Computed values

We ran GGA-PBEsol on In2Al2N3Sb (space group Pm, monoclinic) and found that its lowest optical phonon frequency at Γ (imaginary shown as negative) is 66.44 cm-1.

When V3Cr (space group P4/mmm) is calculated with r²SCAN, the lowest optical phonon frequency at Γ (imaginary shown as negative) is 142.0 cm-1.

We ran LDA on wurtzite CdTe (space group P63mc) (-1% uniaxial strain along [0001]) and found that its lowest optical phonon frequency at Γ (imaginary shown as negative) is 25.66 cm-1.

When Rb2Au2Se3S (space group Amm2, orthorhombic) is calculated with r²SCAN, the lowest optical phonon frequency at Γ (imaginary shown as negative) is 25.05 cm-1.